Computed values

With HSE, we obtain for HfZr2N(100) surface (Immm) (9.9 Å thick film) a work function Φ of 2.69 eV.

Calculations on La2Pd2Cu(100) surface (Immm) (6.8 Å thick film) with HISS+SOC (remark: doubtful: it includes the strain energy of another functional's geometry) yield a γ_surf of 1.07 J/m2.

Calculations on Rh6Zn5B (Immm) with GGA-PBEsol yield a formation energy from the elements of -0.32 eV/atom.

With r²SCAN, we obtain for Cl_{F} in Cs4HF3 (Pm-3m) (site fraction 1/12) a theoretical widest band gap in the vicinity of the Fermi level of 3.245 eV and a theoretical ε(lowest unoccupied) − ε(highest occupied) of 3.245 eV.